DFT results

| crystal | system | theory | remark | result |
|---|---|---|---|---|
| hydroxylated monoclinic ZrO2(-111) with 4.5 bridging OH nm⁻² | reaction Zr(NMe2)4 → Zr(NMe2)3* + NMe2* (Zr(NMe2)4 = tetrakis(dimethylamido)zirconium) at a full inhibitor layer of butanethiol (bound by BuSH + OH* → C4H9S* + H2O; 3.0 per nm²), less one molecule per cell,, 1.33 nm² periodic slab model | r2SCAN+rVV10 | not checked against measurements; in the adsorbed product the ligand only bridges to the surface | reaction energy (from the separated reactants to the adsorbed products) -2.00 eV |
| Si0.5Ge0.5(100) terminated with OH on the Si atom and H on the Ge atom of every dimer, on alternate sides of the row | reaction Ru(tmm)(CO)3 → Ru(tmm)(CO)2* + CO (Ru(tmm)(CO)3 = tricarbonyl(trimethylenemethane)ruthenium), 1.22 nm² periodic slab model | r2SCAN+rVV10 | one random arrangement of the alloy | Ru-O distance at the transition state (a bond that the reaction forms) 2.63 Å; Ru-C distance at the transition state (a bond that the reaction breaks) 2.62 Å; lower bound on the transition state's imaginary frequency 126 cm-1 |
| clean Cu(111) vs. methylated amorphous SiO2 as a proxy for SiOCH, with Si-CH3 and OH densities of 2.8 and 1.4 nm⁻² | initial uptake of tetraisopropoxohafnium with no inhibitor, precursor gas at 10 Pa | transition-state theory on r2SCAN+rVV10 (no better than guessing on published processes) | this method missed its lab check on sticking probabilities; first steps on ideal surfaces, not a film's selectivity; one patch of a glass that a learned potential made; the slab may have a lower form; this approach missed its lab check on selectivity; uptake on Cu(111) may be too high | log10 of the uptake rate on Cu(111) over that on SiOCH (350 °C) 0.1 |
| amorphous InGaZnO4 with 6.9 OH per nm² | reaction O-H* + MoOCl4 → O-MoOCl3* + HCl, 1.16 nm² cell | HSE06-D3(BJ)//r2SCAN+rVV10 | not checked against measurements; one patch of a glass that a learned potential made; other bonds change too; the slab has a lower form | reaction energy (from the separated reactants to the separated products) -1.71 eV |
| a-Al2O3 (7.2 OH/nm²) | reaction SiPh(OMe)3 → SiPh(OMe)2* + OMe* (with one of the surface's OH pulled off it and onto the Si, so that the unit has no bond to the surface; SiPh(OMe)3 = trimethoxy(phenyl)silane), 2.22 nm² slab cell, gas phase at 10 Pa | transition-state theory on optB88-vdW//r2SCAN+rVV10 | r2SCAN+rVV10 missed its lab check on sticking probabilities; a higher saddle may lie on the way; one patch of a glass that a learned potential made; the slab has a lower form; with estimated vibrations | log10 of the rate constant of the reaction from the adsorbed state in s⁻¹ (250 °C) 1.2 |
| a-SiO2 (4.1 OH/nm²) | bis(1-dimethylamino-2-propoxo)nickel adsorbed on a full inhibitor layer of (dimethylamino)trimethylsilane (bound by SiMe3(NMe2) + H* → SiC3H9* + C2H7N; 2.8 per nm²), 1.45 nm² periodic slab model | rev-vdW-DF2//r2SCAN+rVV10 | not checked against measurements; crowded by its periodic images; one patch of a glass that a learned potential made; the slab has a lower form | molecular adsorption energy (negative if bound) -0.56 eV |
| bare Cu(111) | reaction 2 PC6H6O3* → PC6H6O2* + PC6H5O3* + HO* at a full inhibitor layer of phenylphosphonic acid (bound by PhPO3H2 → PC6H6O3* + ½ H2; 4.7 per nm²), 1.48 nm² cell | transition-state theory on r2SCAN+rVV10 | this method missed its lab check on layers' densities and losses; other bonds change too; the products may lie far above their lowest places; with estimated vibrations | log10 of the reverse rate constant in s⁻¹ (250 °C) 9.7 |
| W (110), bare | reaction Hf(NMe2)4 → C8H23HfN4* + H* (by C-H scission; Hf(NMe2)4 = tetrakis(dimethylamido)hafnium) at a full inhibitor layer of (dimethylamino)dimethyl(3,3,3-trifluoropropyl)silane (bound by SiMe2(C2H4CF3)(NMe2) → SiC6H13NF3* + CH3*; 1.3 per nm²), 1.48 nm² periodic slab model | rev-vdW-DF2//r2SCAN+rVV10 | not checked against measurements; the inhibitors move aside, over an unknown barrier | reaction energy (from the separated reactants to the adsorbed products) -0.83 eV |
| a-HfO2 (6.7 OH/nm²) | reaction [C2H2N3]* + HfCl4 → Cl* + [C2H2N3]HfCl3* at a full inhibitor layer of 1,2,4-triazole (bound by triazole + OH* → C2H2N3* + H2O; 4.2 per nm²), 1.19 nm² slab cell, gas phase at 10 Pa | transition-state theory on rev-vdW-DF2//r2SCAN+rVV10 | not checked against measurements; from a constrained structure, not a true saddle; one patch of a glass that a learned potential made; the product can fall back, so it assumes a further step that takes 1 s; with estimated vibrations | log10 of the net rate per site in s⁻¹, ignoring competing reactions (150 °C) -0.5; log10 of the net rate per site in s⁻¹, ignoring competing reactions (250 °C) -2.4; log10 of the net rate per site in s⁻¹, ignoring competing reactions (350 °C) -4.1 |
| bare TiN(100) | reaction Mo(CO)6 → Mo(CO)5* + CO* at a full inhibitor layer of pyridine (bound by pyridine → C5H4N* + ½ H2; 4.5 per nm²), 1.78 nm² cell, gas at 10 Pa | transition-state theory on rev-vdW-DF2//r2SCAN+rVV10 | not checked against measurements; from a constrained structure, not a true saddle; its electronic state is in doubt; the inhibitors move aside, over an unknown barrier; with estimated vibrations | Arrhenius activation energy of the reaction from the adsorbed state (250 °C) 4.46 eV; log10 of the rate constant of the reaction from the adsorbed state in s⁻¹ (250 °C) -32.4 |
| amorphous Si3N4 with 4.3 NH2 and 4.3 NH per nm² | reaction N-H* + MoCp2H2 → N-MoH(C5H5)2* + H2 (MoCp2H2 = bis(cyclopentadienyl)dihydridomolybdenum) at a full inhibitor layer of acetic acid (bound by AcOH + NH2* → C2H3O2* + NH3; 4.3 per nm²), 1.16 nm² cell, gas at 10 Pa | transition-state theory on r2SCAN+rVV10 | not checked against measurements; a spectator ligand has slipped on or left its metal; an unconfirmed saddle; its edge-sharing tetrahedra may be unusually reactive; one patch of a glass that a learned potential made; the slab has a lower form; with estimated vibrations | Arrhenius activation energy of the reaction from the adsorbed state (250 °C) 3.06 eV; log10 of the prefactor of the reaction from the adsorbed state in s⁻¹ (250 °C) 11.5; log10 of the rate constant of the reaction from the adsorbed state in s⁻¹ (250 °C) -18.0; log10 of the reverse rate constant in s⁻¹ (250 °C) 0.4; log10 of the reaction probability per collision (250 °C) -28.1 |
| amorphous TiO2 at an OH density of 4.1 nm⁻², with the O-Ru(C5H5)(CO)2* product of RuCpEt(CO)2 + O-H* → O-Ru(C5H5)(CO)2* + C2H6 | reaction Ru(C5H5)(CO)2* + H2 → RuH(C5H5)(CO)2* + H* (with that H on an atom that held the fragment), 1.46 nm² slab cell, gas phase at 10 Pa | transition-state theory on rev-vdW-DF2//r2SCAN+rVV10 | not checked against measurements; one patch of a glass that a learned potential made | Arrhenius activation energy of the reaction from the adsorbed state (250 °C) 1.28 eV; log10 of the rate constant of the reaction from the adsorbed state in s⁻¹ (250 °C) -0.6; log10 of the forward rate per site in s⁻¹, ignoring the reverse reaction (250 °C) -8.7 |